Simulation summary

Rb3AlGa2Bi3H3 in R3 by r2SCAN => formation energy per atom -0.35 eV atom⁻¹
Sc2Au3Ag in P4mm by PBEsol => elastic stiffness coefficient c33 238.9 GPa, elastic stiffness coefficient c44 59.33 GPa, direction-averaged Drude plasma frequency 4.228 eV, in-plane Drude plasma frequency 4.578 eV, Drude ħω_p (c-axis component) 3.422 eV, ρ × λ (directional average) 17.45 10⁻¹⁶ Ω m²